DFT results

Q: What does mBEEF give for neutral V<sub>Mo</sub> in MoBr<sub>4</sub> (molybdenum(IV) bromide) [C2/m] (supercell of 30 atoms, under molybdenum-rich conditions) (remark: doubtful: it includes the strain energy of another functional's geometry)?
A: The defect formation energy is 2.90 eV.

Task: estimate the PBEsol result for the (001) surface of ZrSnO4 [C2/c] (7.6 Å film).
Answer: ionization potential (IP) 6.50 eV

Q: What does PBEsol+DMFT give for Ru<sub>3</sub>Co [P6<sub>3</sub>/mmc]?
A: The maximum long-time d-shell magnetic moment in the paramagnetic phase is 0.189 Bohr magnetons, the maximum equal-time d-shell moment is 1.572 Bohr magnetons and the quasiparticle mass renormalisation is 1.280.

Task: estimate the r2SCAN+rVV10 result for neutral V<sub>Pd</sub> in Co<sub>3</sub>PdNi<sub>3</sub> [R3] (vs. pure elements, 28 atoms/cell) (remark: doubtful: it includes the strain energy of another functional's geometry).
Answer: defect formation energy 1.86 eV

Q: What does r2SCAN give for neutral Al<sub>i</sub> in ordered In<sub>0.5</sub>Al<sub>0.5</sub>S [I4/mcm] (32 atoms per supercell)?
A: The maximum host-atom displacement is 0.821 Å.

Q: What does AM05 give for Nb<sub>2</sub>PtRh<sub>5</sub> [P4/mmm] (dopants on mutually distant sites) (remark: doubtful: the average over energy may be far from the value at the Fermi level itself, and can even change the other way)?
A: The density of states within about 0.4 eV of the Fermi energy is 0.608 states/eV per atom.

Task: estimate the r2SCAN result for a (001)-oriented surface of CrPd<sub>3</sub>Au [C2/c] (4.5 Å thick layer) (remark: not the ground state).
Answer: density of states within about 0.2 eV of the Fermi energy 0.907 states/eV per atom, spin polarization near the Fermi level 65.32 % and maximum local spin moment 3.675 Bohr magnetons

Task: estimate the rVV10 result for a 2D sheet of HfSn<sub>4</sub>S<sub>9</sub>Se [Cm] (1 layer thick).
Answer: harmonic average of the effective mass of holes over crystal directions 0.300 m_e